Q: What does r2SCAN give for an In atom (bonded to 6 O; 3.89 Å from the defect) at an O vacancy holding two H (charge 0; as two H on metals; the missing O was bonded to 1 In and 2 Ga; nearest metals Ga at 2.0 Å, Ga at 2.0 Å, In at 2.4 Å, Zn at 2.9 Å and Zn at 3.0 Å) in amorphous InGaZnO4 (a-InGaZnO4) (remark: not checked against measurements; a learned potential made the glass; with the core hole its sign may differ)?
A: The initial-state In 1s core-level shift (CLS) from the mean In binding energy in the defect-free film is -0.34 eV and the initial-state indium 1s core-electron binding energy minus that of the same atom without the defect is 0.24 eV.